Crystal  Symmetry  Functional  Result
LaCuTeS  P21/c  DFT-r2SCAN  linear pressure coefficient of Eg -10.1 meV/GPa; computed band gap volume deformation potential 0.64 eV; computed logarithmic volume derivative of the minimum direct bandgap 0.64 eV; bulk modulus −V(∂P/∂V) 64.1 GPa
ScMg2Ru  No. 99  DFT-r2SCAN  real permittivity ε′ at 633 nm 1.6; dielectric loss factor ε″ at 633 nm wavelength 15